{"compound": "Ta2Nb3CN4", "space_group": "P-6m2", "system": "B substituting for N (next to 3 Nb and 3 Ta), 1 in 16", "method": "HSE06", "electronic DOS in a window of about ±0.4 eV centered on the Fermi energy [states/eV per atom]": 0.299}
{"compound": "Cs2RhF4Cl2", "space_group": "I4/mmm, #139", "system": "(100) surface, 13.8 Å slab", "method": "r²SCAN+D3(BJ)-ATM", "maximum atom-resolved spin moment [μ_B]": 0.664}
{"compound": "Cr4Ru8BeSn3", "space_group": "Pm-3m", "method": "LDA", "remark": "not the ground state", "formation energy from the elements [eV per atom]": 0.04}
{"compound": "WPd12", "space_group": "Im-3, #204", "system": "(001) surface, 7.3 Å slab", "method": "HSE06", "computed VBM–CBM gap [eV]": 0.00}
{"compound": "Sc5Ru4Au", "space_group": "P4/mmm", "system": "(110) surface, 6.8 Å film", "method": "r2SCAN", "mean nearest-neighbour (NN) spacing [angstrom]": 2.709, "film thickness (nucleus to nucleus) [angstrom]": 4.681, "minimum nearest-neighbour distance [angstrom]": 2.624}
{"compound": "WMo3Ru4", "space_group": "P-6m2, #187", "system": "(11-20) surface, 5.5 Å slab", "method": "HSE06", "computed VBM–CBM gap [eV]": 0.00}
{"compound": "La2Se3", "space_group": "R-3c, #167", "system": "(0001) surface, 9.8 Å slab", "method": "MS0", "remark": "doubtful: it includes the strain energy of another functional's geometry", "surface energy γ [J m⁻²]": 0.26}
{"compound": "ScZr4Cu", "space_group": "P4/mmm", "method": "PBEsol", "mean atomic volume [Å³/atom]": 20.6}
{"compound": "CaNi3Sb2", "space_group": "C2/m, #12", "system": "(100) surface, 7.1 Å slab", "method": "r2SCAN", "electronic DOS in a window of about ±0.2 eV centered on the Fermi energy [states/eV per atom]": 0.798}
{"compound": "Ca2VO3", "space_group": "C2/m, #12", "system": "chromium at the vanadium position, 1/8 substitution", "method": "DSH", "computed widest gap in the density of states around EF [eV]": 3.983, "computed energy gap between occupied and unoccupied states [eV]": 3.983, "total spin moment ms of the cell [μ_B]": 1, "maximum atom-resolved spin moment [μ_B]": 3.455}
{"compound": "Hf2Pd3In", "space_group": "P-3m1, #164", "system": "(10-10) surface, 12.0 Å slab", "method": "WC", "workfunction [eV]": 3.92}
{"compound": "TiMoS2Se2", "space_group": "P3m1", "system": "neutral Mo vacancy, 24-atom cell", "method": "EV93", "remark": "doubtful: the cell, or its vacuum, may be too small for this result", "electronic DOS in a window of about ±0.4 eV centered on the Fermi energy [states/eV per atom]": 0.449}
{"compound": "Rb2PdF2Cl2", "space_group": "Pmm2, #25", "system": "neutral missing fluorine atom, relative to the pure elements, supercell of 28 atoms", "method": "PBEsol", "defect formation enthalpy ΔHf [eV]": 4.03}
{"compound": "LaFeCoB2", "space_group": "I-4m2, #119", "system": "neutral missing iron atom, relative to the pure elements, supercell of 25 atoms", "method": "PET-OMat-S (machine-learned potential)", "defect formation enthalpy ΔHf [eV]": 2.82}
{"compound": "BaCuSi", "space_group": "P4/nmm, #129", "method": "r2SCAN", "unit cell dimension a [angstrom]": 4.186, "cell length c [angstrom]": 9.817}
{"compound": "Fe6Pt2PdNi", "space_group": "P4mm, #99", "method": "BLYP", "electronic DOS in a window of about ±0.4 eV centered on the Fermi energy [states/eV per atom]": 0.960, "spin polarisation in the vicinity of the Fermi level [%]": -53.41, "maximum atom-resolved spin moment [μ_B]": 2.968}